Computed values

When the decomposition of surface-bound RuO₄ to surface-bound RuO₃ and O on Ru(0001) with 11.8 coadsorbed H atoms per nm² (in-plane cell area 1.02 nm²) is calculated with RPBE//rev-vdW-DF2 (remark: it may split as it lands), the Ea from the adsorbed reactant is 0.32 eV.
We ran optB88-vdW//rev-vdW-DF2 on the reaction Ni(iPr-dad)* → Ni(CH3CH(CH3)NCHCHNC(CH3)CH3)* + H* on Al/Ni-terminated NiAl(110) (iPr-dad: 1,4-diisopropyl-1,4-diazabutadiene) (remark: the same calculation in rev-vdW-DF2 missed its lab check) and found that its Ea from the adsorbed reactant is 0.90 eV.
We ran rev-vdW-DF2 on the reaction Ti(N(CH3)2)3(Cp)* → Ti(N(CH3)2)3* + (Cp)* on Si-terminated TiSi(210) (axes b < c < a) (remark: this method missed its lab check) and found that its Ea from the adsorbed reactant is 0.66 eV and its apparent activation barrier, referenced to the gas-phase reactant is -0.52 eV.
We ran r²SCAN+rVV10//rev-vdW-DF2 on the reaction AlH2(acac)* → AlH(acac)* + H* on Ir(111) (acac: acetylacetonate) (remark: the same calculation in rev-vdW-DF2 missed its lab check; a bond is so stretched that an adsorbate may be little more than its pieces) and found that its Ea from the adsorbed reactant is 0.10 eV.
When the elementary step CHOH* + * → CH* + OH* on W(110) is calculated with rev-vdW-DF2 (remark: this method missed its lab check), the Ea from the adsorbed reactant is 0.04 eV.
We ran rev-vdW-DF2 on Mo(NH)Cl₂*-to-Mo(HCl)NCl* conversion on Mo/N-terminated beta-Mo₂N(001) (remark: this method missed its lab check; only an estimate, as no saddle converged) and found that its Ea from the adsorbed reactant is 2.04 eV.
When the dissociation of SiFI* into SiI* and F* on Si-terminated hexagonal MoSi₂(101̄1) is calculated with r²SCAN+rVV10//rev-vdW-DF2 (remark: the same calculation in rev-vdW-DF2 missed its lab check; the surface itself rearranges), the Ea from the adsorbed reactant is 0.54 eV.
When the reaction SiCl2I2* → SiCl2I* + I* on Si-terminated ZrSi2(021) (axes c < a < b) is calculated with optB88-vdW//rev-vdW-DF2 (remark: the same calculation in rev-vdW-DF2 missed its lab check; the saddle is mainly another motion than the bond's breaking; the top lies below the separated reactants or products), the Ea from the adsorbed reactant is -0.07 eV and the apparent activation barrier, referenced to the gas-phase reactant is -0.85 eV.
We ran optB88-vdW//rev-vdW-DF2 on the loss of one I atom from adsorbed Hf(NH₂)I₂ to the Hf/N-terminated HfN(100) surface, leaving Hf(NH₂)I* and I* (remark: the same calculation in rev-vdW-DF2 missed its lab check) and found that its Ea from the adsorbed reactant is 0.05 eV.
We ran RPBE//rev-vdW-DF2 on the reaction SiF₂CH₃* → SiFCH₃* + F* on Ru/Si-terminated CsCl-type RuSi(110) and found that its Ea from the adsorbed reactant is 0.77 eV.
We ran RPBE//rev-vdW-DF2 on the reaction cyclo[CH2CH2CH2CH2CH]* → cyclo[CH2CH2CH2CHCH]* + H* on Ni/Si-terminated NiSi(111) and found that its Ea from the adsorbed reactant is 1.47 eV.
We ran RPBE//rev-vdW-DF2 on TiBr₄* dissociation into TiBr₃* and Br* on the Si-terminated C49-TiSi₂(021) surface (a < c < b) (remark: DFT didn't follow the whole path; the reactant is unbound in this method, so this means little) and found that its Ea from the adsorbed reactant is 0.31 eV.